Relaxed structures from a DFT study of interstitial H near the interface of amorphous Al2O3 on monolayer WSe2

They can include metastable forms and reference structures, such as a clean host or a free molecule. Learned potentials proposed many of the starting structures, and made any amorphous part.

A periodic cell (Al64H9O100Se32W16, charge -1), relaxed in r2SCAN+rVV10:
221
Lattice="13.1978 0 0 0 11.4296 0 0 0 19.3007" pbc="T T T"
H 1.945 7.29 0.345
Se 0.867 6.66 1.355
Se 4.079 6.571 1.521
Se 2.404 9.466 1.524
Se 5.719 9.457 1.519
Se 0.761 0.878 1.611
Se 4.055 0.887 1.55
Se 7.372 0.893 1.57
Se 10.665 0.898 1.619
Se 2.386 3.719 1.567
Se 5.719 3.73 1.57
Se 9.012 3.751 1.646
Se 7.391 6.573 1.562
Se 9.026 9.445 1.575
Se 12.284 9.46 1.58
Se 12.289 3.822 1.691
Se 10.701 6.584 1.672
W 4.058 2.786 3.229
W 5.721 5.639 3.228
W 2.379 5.672 3.172
W 0.772 8.448 3.174
W 4.061 8.488 3.165
W 7.345 8.491 3.207
W 2.426 11.357 3.232
W 5.704 11.357 3.211
W 8.997 11.351 3.249
W 0.749 2.79 3.281
W 7.348 2.782 3.266
W 10.649 2.782 3.313
W 8.998 5.653 3.299
W 10.651 8.493 3.278
W 12.318 11.353 3.268
W 12.283 5.649 3.416
Se 4.039 6.592 4.846
Se 2.419 9.411 4.841
Se 10.639 0.846 4.939
Se 0.787 0.869 4.912
Se 4.066 0.879 4.895
Se 7.335 0.862 4.908
Se 5.687 3.744 4.911
Se 2.418 3.765 4.896
Se 0.804 6.612 4.912
Se 7.323 6.617 4.915
Se 5.673 9.438 4.851
Se 8.966 9.436 4.889
Se 12.339 9.436 4.907
Se 8.978 3.732 4.961
Se 12.307 3.704 5.003
Se 10.614 6.63 5
H 1.382 7.459 7.015
H 1.743 11.013 7.028
H 9.542 6.224 7.383
O 12.364 0.602 7.675
H 7.454 8.55 7.679
O 6.965 9.384 7.787
O 9.704 10.296 7.756
O 1.49 10.523 7.819
O 1.394 2.289 7.92
O 9.447 5.447 7.942
Al 10.632 0.434 7.997
O 1.313 7.605 7.98
O 6.852 6.133 8.137
O 4.212 7.514 8.111
O 9.101 1.154 8.222
O 6.622 0.492 8.33
O 7.053 3.405 8.315
O 12.126 8.977 8.35
O 4.272 1.943 8.399
Al 12.965 2.188 8.445
O 11.623 3.222 8.362
O 12.034 5.994 8.359
Al 8.032 10.91 8.356
O 4.372 4.743 8.53
Al 5.319 8.941 8.474
O 4.229 10.313 8.609
Al 13.006 10.569 8.571
Al 5.359 3.307 8.687
Al 12.857 7.396 8.719
Al 10.9 4.741 8.829
Al 7.929 4.972 8.806
Al 5.347 6.312 8.883
Al 5.05 0.428 8.984
Al 2.715 7.332 9.028
Al 10.56 9.47 9.045
Al 2.598 2.025 9.071
Al 8.234 2.34 9.099
Al 2.448 10.287 9.358
O 9.29 3.712 9.536
O 11.349 11.048 9.631
O 5.928 8.028 9.818
O 2.3 5.855 9.873
O 9.748 8.224 9.879
O 2.69 0.488 10.013
O 0.718 10.098 10.023
O 8.34 10.49 10.1
O 13.145 1.74 10.223
Al 3.59 4.615 10.196
O 2.87 8.674 10.204
O 2.462 3.189 10.437
O 5.267 3.387 10.524
O 0.1 7.432 10.473
O 4.905 5.926 10.647
O 5.082 0.631 10.73
O 7.718 1.753 10.652
O 7.577 5.031 10.662
O 10.615 5.507 10.656
Al 11.932 0.718 11.124
Al 0.985 5.979 11.118
Al 8.495 8.963 11.108
Al 9.204 4.431 11.237
O 0.036 4.456 11.257
Al 10.664 7.258 11.277
Al 8.533 0.284 11.442
Al 13.16 9.213 11.371
Al 6.125 1.815 11.549
Al 0.884 2.794 11.494
Al 5.723 7.653 11.491
Al 6.006 4.747 11.584
Al 3.499 0.608 11.659
O 10.218 0.919 11.652
O 11.436 8.856 11.709
O 9.048 7.455 11.971
Al 2.969 8.67 11.994
O 6.867 8.926 12.022
O 10.416 3.468 12.153
Al 11.698 4.722 12.167
O 12.612 10.835 12.234
O 3.587 10.356 12.4
O 1.849 0.999 12.545
O 1.981 6.213 12.496
O 1.289 8.871 12.546
O 9.046 10.085 12.483
O 7.037 0.429 12.56
O 12.531 1.846 12.643
O 6.58 3.291 12.649
O 6.416 6.353 12.643
O 4.354 7.788 12.628
O 11.641 6.475 12.653
O 4.285 1.886 12.798
O 4.485 4.766 13.019
O 1.768 3.456 13.059
O 8.723 5.104 13.13
Al 10.805 9.999 13.067
Al 10.572 1.917 13.212
Al 8.078 6.741 13.161
Al 0.292 0.503 13.47
Al 7.347 9.653 13.601
Al 2.606 5.108 13.711
O 8.71 2.198 13.767
O 12.195 4.291 13.824
Al 4.973 6.468 13.801
Al 2.715 1.959 13.892
Al 5.177 3.213 13.912
Al 7.94 3.769 13.916
O 10.79 0.076 14.049
Al 7.494 0.997 14.148
Al 3.93 10.381 14.132
Al 11.785 7.068 14.285
Al 1.161 8.973 14.286
Al 0.457 3.549 14.367
O 7.874 8.033 14.35
O 10.949 8.688 14.374
O 5.559 9.959 14.625
O 0.473 10.551 14.703
O 3.539 6.197 14.829
O 2.861 9.105 14.843
O 7.913 10.863 14.791
O 3.315 0.461 14.867
O 6.123 1.807 14.93
O 0.929 1.868 14.856
O 3.643 3.205 14.948
O 6.525 4.312 14.863
O 0.192 7.647 14.938
O 10.962 2.323 14.969
O 1.386 4.904 15.037
Al 11.188 4.062 15.319
O 5.82 6.962 15.444
O 11.071 5.947 15.47
Al 10.629 0.659 15.732
O 9.367 4.174 15.892
Al 7.542 7.642 16.088
Al 10.546 8.95 16.12
O 12.77 3.615 16.241
Al 4.376 6.439 16.339
O 8.931 1.207 16.385
Al 5.748 10.147 16.407
O 12.238 0.54 16.535
O 9.392 7.71 16.527
O 9.916 10.486 16.543
Al 0.182 10.588 16.535
Al 8.222 10.913 16.545
Al 3.201 0.526 16.642
Al 6.596 4.701 16.568
Al 6.065 1.767 16.705
Al 0.287 1.875 16.674
Al 3.596 3.483 16.709
Al 0.859 4.812 16.709
Al 9.625 5.935 16.661
Al 3.013 8.971 16.666
Al 0.173 7.815 16.766
O 7.167 9.22 16.823
O 7.742 5.984 16.868
O 12.137 9.078 16.878
Al 8.945 2.822 17.008
O 4.818 4.8 16.989
O 1.327 9.18 16.995
O 4.053 10.395 16.966
O 6.579 0.153 17.082
O 1.499 0.502 17.075
O 4.316 1.879 17.156
O 7.134 3.109 17.259
O 1.985 3.59 17.321
O 3.742 7.619 17.355
O 0.375 6.277 17.453
O 10.42 5.437 18.14
O 10.231 2.836 18.185
H 11.269 5.842 18.345
O 12.783 2.165 18.404
H 11.782 2.341 18.354
H 10.41 3.791 18.388
H 13.153 2.842 18.99

A periodic cell (Al64H9O100Se32W16, charge -1), relaxed in r2SCAN+rVV10:
221
Lattice="13.1978 0 0 0 11.4296 0 0 0 19.3007" pbc="T T T"
Se 4.081 6.326 1.439
H 4.096 8.152 1.362
Se 7.432 0.97 1.526
Se 7.39 6.634 1.54
Se 0.749 0.948 1.594
Se 4.071 0.989 1.566
Se 10.681 0.959 1.638
Se 2.385 3.736 1.588
Se 5.761 3.735 1.586
Se 9.022 3.812 1.638
Se 0.766 6.651 1.582
Se 10.681 6.685 1.627
Se 9.039 9.531 1.556
Se 12.316 9.54 1.576
Se 2.401 9.628 1.568
Se 5.732 9.633 1.554
Se 12.305 3.837 1.665
W 4.064 8.319 3.058
W 2.419 0.123 3.248
W 5.772 0.148 3.227
W 2.445 5.657 3.214
W 5.732 5.667 3.21
W 0.773 8.58 3.216
W 7.366 8.559 3.175
W 0.759 2.823 3.295
W 4.069 2.843 3.26
W 7.396 2.798 3.282
W 10.664 2.866 3.305
W 9.018 5.727 3.27
W 12.324 5.734 3.293
W 10.676 8.59 3.261
W 9 11.42 3.255
W 12.341 11.418 3.283
Se 5.618 9.51 4.738
Se 2.532 9.508 4.777
Se 10.656 0.926 4.936
Se 4.09 0.971 4.93
Se 2.421 3.8 4.934
Se 5.736 3.8 4.918
Se 4.088 6.586 4.884
Se 0.818 6.68 4.89
Se 7.344 6.694 4.889
Se 10.666 6.696 4.942
Se 8.963 9.491 4.877
Se 12.354 9.509 4.928
Se 0.772 0.94 4.967
Se 7.399 0.926 4.982
Se 9.005 3.82 4.955
Se 12.324 3.822 4.966
H 1.802 10.643 6.94
H 1.367 7.401 7.021
H 9.531 6.213 7.403
H 7.442 8.551 7.627
O 12.368 0.566 7.689
O 6.95 9.377 7.773
O 9.704 10.276 7.762
O 1.5 10.433 7.832
O 1.383 2.296 7.934
O 9.436 5.423 7.942
Al 10.634 0.414 8.025
O 1.3 7.543 7.985
O 6.84 6.105 8.134
O 4.2 7.491 8.123
O 9.098 1.129 8.236
O 7.041 3.381 8.319
O 6.622 0.486 8.353
O 4.264 1.919 8.407
O 11.601 3.176 8.355
O 12.023 5.953 8.368
O 12.119 8.941 8.36
Al 8.028 10.892 8.357
Al 12.958 2.161 8.455
O 4.36 4.721 8.539
Al 5.316 8.915 8.474
O 4.23 10.287 8.625
Al 13.011 10.526 8.565
Al 5.347 3.285 8.691
Al 12.845 7.355 8.726
Al 10.884 4.701 8.83
Al 7.918 4.947 8.807
Al 5.339 6.288 8.887
Al 5.045 0.406 8.995
Al 2.704 7.299 9.039
Al 2.588 1.999 9.075
Al 8.214 2.31 9.103
Al 10.553 9.444 9.054
Al 2.449 10.254 9.373
O 9.277 3.685 9.535
O 11.339 11.02 9.643
O 5.929 8.004 9.82
O 2.294 5.826 9.891
O 9.735 8.198 9.88
O 2.68 0.462 10.015
O 0.709 10.09 10.036
O 8.328 10.467 10.103
O 13.133 1.719 10.234
Al 3.584 4.585 10.208
O 2.856 8.643 10.215
O 2.458 3.158 10.45
O 5.256 3.368 10.531
O 0.094 7.407 10.477
O 5.07 0.611 10.741
O 7.71 1.735 10.665
O 7.567 5.007 10.665
O 10.603 5.479 10.661
O 4.9 5.907 10.653
Al 11.922 0.692 11.131
Al 0.976 5.956 11.131
Al 8.479 8.938 11.109
Al 9.193 4.403 11.239
O 0.028 4.432 11.265
Al 10.65 7.232 11.28
Al 8.521 0.26 11.447
Al 13.149 9.191 11.374
Al 0.877 2.77 11.501
Al 5.712 7.628 11.493
Al 6.114 1.794 11.558
Al 5.999 4.726 11.59
Al 3.484 0.587 11.665
O 10.207 0.893 11.657
O 11.424 8.831 11.707
O 9.035 7.432 11.975
Al 2.954 8.64 12.006
O 6.853 8.902 12.027
O 10.404 3.442 12.158
Al 11.686 4.698 12.17
O 12.595 10.808 12.247
O 3.569 10.332 12.406
O 1.967 6.199 12.511
O 9.033 10.06 12.487
O 7.025 0.405 12.566
O 1.834 0.98 12.55
O 4.345 7.765 12.636
O 1.273 8.848 12.553
O 12.515 1.82 12.652
O 6.567 3.27 12.658
O 6.405 6.329 12.652
O 11.629 6.451 12.656
O 4.271 1.865 12.808
O 4.469 4.747 13.027
O 1.757 3.437 13.069
O 8.712 5.081 13.137
Al 10.795 9.977 13.068
Al 10.561 1.892 13.218
Al 8.067 6.719 13.166
Al 0.278 0.479 13.478
Al 7.336 9.632 13.604
Al 2.596 5.089 13.721
O 8.697 2.176 13.776
O 12.182 4.268 13.828
Al 4.963 6.447 13.811
Al 2.702 1.938 13.9
Al 5.163 3.193 13.92
Al 7.928 3.748 13.924
O 10.773 0.052 14.055
Al 3.915 10.358 14.139
Al 7.481 0.975 14.154
Al 11.774 7.045 14.289
Al 1.146 8.949 14.294
Al 0.446 3.532 14.375
O 7.859 8.01 14.356
O 10.939 8.666 14.376
O 5.544 9.938 14.631
O 0.461 10.528 14.712
O 3.53 6.177 14.84
O 7.899 10.842 14.798
O 3.299 0.438 14.874
O 0.914 1.847 14.862
O 6.111 1.788 14.936
O 6.512 4.295 14.87
O 0.178 7.622 14.949
O 2.847 9.08 14.851
O 10.949 2.3 14.977
O 3.63 3.184 14.958
O 1.375 4.887 15.046
Al 11.174 4.04 15.321
O 11.06 5.924 15.475
O 5.806 6.945 15.461
Al 10.612 0.634 15.737
O 9.354 4.153 15.897
Al 7.529 7.621 16.096
Al 10.533 8.929 16.122
O 12.76 3.596 16.244
O 8.92 1.184 16.397
Al 4.361 6.418 16.353
Al 5.735 10.127 16.412
O 12.221 0.512 16.539
O 9.38 7.688 16.529
O 9.901 10.462 16.546
Al 0.167 10.562 16.544
Al 3.185 0.503 16.649
Al 6.584 4.682 16.576
Al 8.207 10.89 16.554
Al 6.051 1.747 16.711
Al 0.264 1.848 16.672
Al 3.584 3.463 16.719
Al 0.848 4.794 16.719
Al 9.615 5.914 16.667
Al 2.997 8.948 16.673
Al 0.156 7.791 16.777
O 7.154 9.2 16.83
O 7.732 5.962 16.88
O 12.122 9.055 16.885
Al 8.931 2.802 17.013
O 4.807 4.78 17
O 1.312 9.155 17.007
O 4.039 10.37 16.971
O 6.564 0.133 17.086
O 1.482 0.482 17.081
O 4.301 1.857 17.162
O 7.121 3.088 17.264
O 1.979 3.583 17.338
O 3.71 7.589 17.374
O 0.351 6.253 17.471
O 10.429 5.433 18.146
O 10.219 2.83 18.189
H 11.754 2.333 18.343
H 11.311 5.798 18.279
O 12.756 2.151 18.396
H 10.398 3.787 18.386
H 13.131 2.839 18.965

A periodic cell (Al64H9O100Se32W16, net moment 1 μB), relaxed in r2SCAN+rVV10:
221
Lattice="13.1978 0 0 0 11.4296 0 0 0 19.3007" pbc="T T T"
H 1.836 7.256 0.369
Se 0.826 6.696 1.417
Se 4.055 0.947 1.549
Se 4.085 6.629 1.522
Se 2.409 9.536 1.523
Se 5.713 9.517 1.516
Se 0.762 0.939 1.597
Se 7.365 0.954 1.559
Se 10.654 0.957 1.599
Se 2.395 3.776 1.552
Se 5.715 3.786 1.565
Se 9.002 3.811 1.625
Se 7.378 6.633 1.555
Se 10.666 6.656 1.637
Se 9.016 9.51 1.558
Se 12.283 9.53 1.556
Se 12.28 3.849 1.659
W 4.051 2.847 3.227
W 2.414 5.703 3.18
W 5.714 5.698 3.222
W 4.059 8.548 3.169
W 0.764 8.561 3.178
W 7.343 8.55 3.199
W 2.422 11.416 3.224
W 5.705 11.417 3.207
W 8.992 11.412 3.234
W 12.308 11.415 3.25
W 7.348 2.841 3.256
W 10.642 2.844 3.29
W 0.761 2.858 3.26
W 8.994 5.714 3.28
W 10.659 8.567 3.251
W 12.25 5.694 3.358
Se 2.423 9.482 4.847
Se 5.678 9.501 4.848
Se 0.776 0.935 4.898
Se 4.065 0.936 4.891
Se 7.337 0.923 4.903
Se 10.636 0.913 4.92
Se 2.415 3.819 4.899
Se 5.689 3.801 4.907
Se 8.979 3.795 4.947
Se 0.783 6.667 4.858
Se 4.047 6.654 4.855
Se 7.324 6.675 4.906
Se 8.97 9.498 4.875
Se 12.33 9.507 4.894
Se 12.302 3.772 4.979
Se 10.617 6.691 4.975
H 1.399 7.518 7.021
H 1.721 11.134 7.101
H 9.54 6.252 7.441
O 12.348 0.585 7.673
H 7.446 8.495 7.735
O 6.964 9.34 7.788
O 9.704 10.278 7.76
O 1.482 10.526 7.812
O 1.395 2.239 7.908
O 9.447 5.436 7.939
Al 10.626 0.413 8.047
O 1.318 7.606 7.986
O 6.854 6.118 8.13
O 4.212 7.494 8.11
O 9.092 1.137 8.22
O 6.608 0.447 8.303
O 11.634 3.217 8.343
O 7.055 3.385 8.313
O 12.029 5.989 8.336
O 12.125 8.963 8.34
O 4.273 1.923 8.395
Al 12.964 2.169 8.446
Al 8.025 10.879 8.36
O 4.376 4.723 8.528
Al 5.315 8.922 8.487
O 4.218 10.291 8.604
Al 13.001 10.555 8.577
Al 5.36 3.286 8.696
Al 12.857 7.382 8.721
Al 10.905 4.731 8.829
Al 7.929 4.956 8.808
Al 5.351 6.293 8.887
Al 5.046 0.404 8.981
Al 2.719 7.314 9.037
Al 10.559 9.442 9.048
Al 2.599 2.003 9.073
Al 8.241 2.329 9.105
Al 2.442 10.268 9.361
O 9.297 3.697 9.533
O 11.346 11.026 9.64
O 5.927 8.003 9.825
O 2.295 5.834 9.866
O 9.744 8.197 9.876
O 2.687 0.468 10.014
O 0.714 10.07 10.021
O 8.339 10.468 10.101
O 13.141 1.72 10.22
Al 3.588 4.596 10.194
O 2.872 8.656 10.208
O 2.457 3.171 10.431
O 5.265 3.367 10.526
O 0.098 7.409 10.471
O 7.712 1.729 10.645
O 4.901 5.905 10.648
O 5.081 0.608 10.726
O 7.577 5.01 10.659
O 10.622 5.49 10.651
Al 11.933 0.703 11.136
Al 0.986 5.959 11.12
Al 8.495 8.942 11.114
Al 9.209 4.418 11.238
O 0.039 4.435 11.258
Al 10.666 7.237 11.28
Al 8.531 0.264 11.444
Al 13.16 9.191 11.375
Al 6.12 1.793 11.549
Al 0.885 2.773 11.498
Al 5.725 7.636 11.5
Al 6.003 4.729 11.586
Al 3.499 0.584 11.66
O 10.216 0.904 11.652
O 11.434 8.838 11.704
O 9.051 7.436 11.975
Al 2.97 8.645 11.999
O 6.868 8.907 12.028
O 10.417 3.451 12.154
Al 11.702 4.701 12.17
O 12.614 10.814 12.237
O 3.585 10.334 12.402
O 1.849 0.981 12.545
O 1.989 6.195 12.493
O 1.288 8.848 12.546
O 9.046 10.068 12.485
O 7.035 0.413 12.559
O 12.533 1.826 12.642
O 6.58 3.271 12.648
O 6.418 6.333 12.647
O 4.357 7.768 12.637
O 11.643 6.454 12.655
O 4.288 1.865 12.798
O 4.487 4.747 13.024
O 1.773 3.438 13.062
O 8.726 5.084 13.129
Al 10.805 9.98 13.068
Al 10.571 1.9 13.218
Al 8.081 6.723 13.166
Al 0.294 0.482 13.472
Al 7.347 9.633 13.608
Al 2.613 5.092 13.712
O 8.712 2.181 13.778
O 12.198 4.27 13.828
Al 4.979 6.449 13.81
Al 2.719 1.939 13.892
Al 5.176 3.194 13.915
Al 7.931 3.748 13.9
O 10.791 0.058 14.049
Al 7.49 0.98 14.146
Al 3.931 10.36 14.133
Al 11.79 7.048 14.287
Al 1.163 8.953 14.285
Al 0.464 3.535 14.369
O 7.875 8.013 14.357
O 10.955 8.669 14.373
O 5.561 9.94 14.627
O 0.475 10.53 14.708
O 3.545 6.177 14.837
O 2.861 9.084 14.848
O 7.912 10.85 14.796
O 3.315 0.44 14.868
O 0.924 1.848 14.857
O 6.123 1.792 14.932
O 6.532 4.297 14.864
O 0.198 7.625 14.943
O 10.969 2.303 14.977
O 3.643 3.184 14.953
O 1.39 4.892 15.038
Al 11.195 4.045 15.324
O 11.089 5.932 15.484
O 5.823 6.946 15.462
Al 10.626 0.635 15.733
O 9.391 4.162 15.918
Al 7.547 7.623 16.097
Al 10.549 8.929 16.118
O 12.783 3.599 16.249
O 8.943 1.188 16.408
Al 4.377 6.418 16.35
Al 5.752 10.133 16.407
O 12.231 0.509 16.542
O 9.396 7.691 16.531
O 9.916 10.462 16.542
Al 0.181 10.561 16.537
Al 8.224 10.896 16.549
Al 3.201 0.508 16.641
Al 6.606 4.686 16.568
Al 0.267 1.843 16.658
Al 6.068 1.752 16.706
Al 3.606 3.47 16.714
Al 0.872 4.803 16.712
Al 9.638 5.918 16.674
Al 3.013 8.949 16.665
Al 0.172 7.794 16.764
O 7.168 9.204 16.832
O 7.752 5.965 16.887
O 12.138 9.055 16.883
Al 8.954 2.808 17.017
O 4.831 4.783 16.998
O 1.328 9.158 17.012
O 4.054 10.373 16.97
O 6.581 0.139 17.088
O 1.496 0.488 17.078
O 4.317 1.861 17.162
O 7.141 3.092 17.263
O 2.013 3.62 17.354
O 3.712 7.585 17.371
O 0.373 6.261 17.477
O 10.23 2.843 18.212
O 10.462 5.454 18.159
H 11.362 5.791 18.245
H 11.776 2.348 18.348
O 12.777 2.155 18.4
H 10.414 3.804 18.39
H 13.167 2.87 18.923

A periodic cell (Al64H9O100Se32W16, net moment 1 μB), relaxed in r2SCAN+rVV10:
221
Lattice="13.1978 0 0 0 11.4296 0 0 0 19.3007" pbc="T T T"
H 2.809 7.218 0.362
Se 3.839 6.656 1.386
Se 2.259 9.513 1.536
Se 5.597 9.5 1.521
Se 0.64 0.908 1.611
Se 3.933 0.931 1.562
Se 7.247 0.935 1.574
Se 10.537 0.932 1.611
Se 2.273 3.754 1.563
Se 5.594 3.783 1.597
Se 8.878 3.788 1.631
Se 12.157 3.807 1.647
Se 0.586 6.63 1.582
Se 7.233 6.602 1.583
Se 10.52 6.651 1.627
Se 8.89 9.492 1.571
Se 12.165 9.506 1.578
W 3.931 2.832 3.243
W 2.288 5.681 3.192
W 0.63 8.548 3.224
W 3.927 8.519 3.15
W 7.217 8.525 3.21
W 2.299 11.393 3.237
W 5.584 11.395 3.217
W 8.876 11.393 3.25
W 0.641 2.831 3.266
W 7.23 2.816 3.275
W 10.524 2.828 3.292
W 5.63 5.653 3.304
W 8.881 5.693 3.289
W 12.166 5.697 3.293
W 10.533 8.552 3.265
W 12.189 11.394 3.267
Se 3.931 6.637 4.848
Se 5.549 9.471 4.848
Se 0.66 0.916 4.91
Se 3.945 0.914 4.901
Se 7.219 0.895 4.917
Se 10.524 0.903 4.933
Se 2.293 3.797 4.91
Se 0.667 6.639 4.889
Se 7.237 6.66 4.945
Se 2.32 9.457 4.859
Se 8.845 9.477 4.888
Se 12.198 9.493 4.924
Se 5.577 3.754 4.952
Se 8.869 3.775 4.957
Se 12.19 3.78 4.954
Se 10.53 6.662 4.954
H 1.44 7.594 7.027
H 1.743 11.162 7.123
H 9.569 6.242 7.442
O 12.368 0.58 7.674
H 7.469 8.492 7.721
O 6.987 9.336 7.78
O 9.729 10.265 7.758
O 1.507 10.532 7.815
O 1.424 2.218 7.906
O 9.477 5.427 7.941
Al 10.649 0.401 8.042
O 1.353 7.615 7.993
O 6.886 6.11 8.136
O 4.243 7.486 8.109
O 9.117 1.126 8.224
O 6.635 0.438 8.31
O 11.67 3.218 8.343
O 7.086 3.377 8.316
O 12.059 5.988 8.336
O 12.156 8.958 8.34
O 4.301 1.916 8.397
Al 12.992 2.161 8.446
Al 8.051 10.87 8.362
O 4.408 4.716 8.528
Al 5.342 8.917 8.484
O 4.244 10.284 8.604
Al 13.026 10.552 8.582
Al 5.391 3.278 8.695
Al 12.89 7.379 8.721
Al 10.938 4.728 8.83
Al 7.961 4.947 8.812
Al 5.382 6.287 8.889
Al 5.072 0.396 8.984
Al 2.753 7.309 9.04
Al 10.588 9.433 9.047
Al 2.628 1.995 9.073
Al 8.271 2.322 9.109
Al 2.469 10.262 9.363
O 9.33 3.688 9.535
O 11.373 11.017 9.64
O 5.955 8.001 9.824
O 2.325 5.827 9.863
O 9.776 8.188 9.877
O 2.718 0.461 10.016
O 0.743 10.064 10.023
O 8.37 10.459 10.102
O 13.171 1.711 10.219
Al 3.618 4.589 10.192
O 2.904 8.65 10.211
O 2.486 3.165 10.428
O 5.295 3.36 10.527
O 0.131 7.403 10.471
O 7.743 1.721 10.649
O 4.932 5.898 10.648
O 5.111 0.6 10.728
O 7.61 5.001 10.662
O 10.655 5.483 10.653
Al 11.963 0.696 11.137
Al 1.019 5.952 11.119
Al 8.53 8.934 11.116
Al 9.242 4.41 11.239
O 0.071 4.428 11.258
Al 10.701 7.23 11.281
Al 8.562 0.257 11.445
Al 13.192 9.184 11.377
Al 0.916 2.766 11.499
Al 5.759 7.632 11.5
Al 6.149 1.786 11.55
Al 6.035 4.722 11.586
Al 3.53 0.577 11.661
O 10.248 0.897 11.654
O 11.466 8.831 11.705
O 9.086 7.428 11.977
Al 3.002 8.638 12.002
O 6.904 8.901 12.029
O 10.45 3.444 12.156
Al 11.736 4.695 12.171
O 12.644 10.807 12.239
O 3.617 10.328 12.404
O 1.882 0.976 12.545
O 2.025 6.19 12.489
O 1.32 8.842 12.549
O 9.08 10.061 12.488
O 7.067 0.404 12.561
O 12.567 1.821 12.64
O 6.612 3.264 12.649
O 6.453 6.328 12.646
O 4.392 7.763 12.637
O 11.68 6.449 12.655
O 4.322 1.858 12.799
O 4.522 4.742 13.026
O 1.807 3.433 13.061
O 8.76 5.078 13.131
Al 10.841 9.975 13.07
Al 10.604 1.894 13.22
Al 8.115 6.716 13.168
Al 0.327 0.477 13.473
Al 7.385 9.629 13.608
Al 2.649 5.088 13.71
O 8.745 2.174 13.781
O 12.233 4.264 13.828
Al 5.015 6.445 13.809
Al 2.752 1.935 13.893
Al 5.21 3.188 13.917
Al 7.963 3.741 13.898
O 10.826 0.054 14.051
Al 7.522 0.974 14.147
Al 3.968 10.357 14.134
Al 11.828 7.044 14.288
Al 1.197 8.949 14.288
Al 0.5 3.532 14.369
O 7.913 8.008 14.358
O 10.994 8.665 14.375
O 5.597 9.936 14.628
O 0.511 10.527 14.71
O 3.581 6.175 14.836
O 2.898 9.08 14.846
O 7.948 10.846 14.799
O 3.349 0.436 14.869
O 0.959 1.844 14.856
O 6.157 1.786 14.934
O 6.568 4.29 14.866
O 0.235 7.621 14.947
O 11.005 2.299 14.978
O 3.678 3.179 14.954
O 1.427 4.888 15.036
Al 11.23 4.04 15.324
O 11.124 5.927 15.481
O 5.863 6.939 15.459
Al 10.663 0.631 15.735
O 9.431 4.157 15.927
Al 7.587 7.619 16.099
Al 10.588 8.925 16.12
O 12.821 3.596 16.246
Al 4.417 6.414 16.346
O 8.984 1.185 16.418
Al 5.79 10.13 16.407
O 12.268 0.506 16.546
O 9.435 7.686 16.534
O 9.953 10.457 16.542
Al 0.219 10.558 16.54
Al 3.237 0.505 16.643
Al 6.645 4.682 16.57
Al 8.262 10.893 16.552
Al 6.105 1.748 16.709
Al 0.303 1.84 16.657
Al 3.644 3.466 16.714
Al 0.91 4.801 16.71
Al 9.68 5.914 16.676
Al 3.052 8.947 16.661
Al 0.211 7.79 16.771
O 7.205 9.199 16.833
O 7.792 5.961 16.888
O 12.177 9.053 16.887
Al 8.992 2.805 17.027
O 4.868 4.78 16.998
O 1.368 9.155 17.011
O 4.091 10.37 16.97
O 6.619 0.134 17.09
O 1.532 0.486 17.08
O 4.354 1.857 17.164
O 7.177 3.088 17.266
O 2.051 3.618 17.353
O 3.761 7.586 17.368
O 0.41 6.255 17.477
O 10.261 2.847 18.23
O 10.517 5.454 18.157
H 11.421 5.784 18.228
H 11.813 2.361 18.35
O 12.814 2.167 18.396
H 10.447 3.809 18.4
H 0.015 2.881 18.913
